{"compound": "VW4O12", "space_group": "I4/mmm, No. 139", "system": "neutral missing tungsten atom (Va_W), 34-atom supercell", "method": "PBEsol+DMFT", "maximum long-time d-shell magnetic moment in the paramagnetic phase [Bohr magnetons]": 0.208, "maximum instantaneous local moment of a d shell [Bohr magnetons]": 1.519}
{"compound": "Y2CoNi4Ge3", "space_group": "P-4m2, No. 115", "system": "germanium-site arsenic (AsGe) (5-fold site), sublattice concentration 1/9", "method": "PBEsol+DMFT", "maximum long-time d-shell magnetic moment in the paramagnetic phase [Bohr magnetons]": 1.379, "maximum instantaneous local moment of a d shell [Bohr magnetons]": 1.769}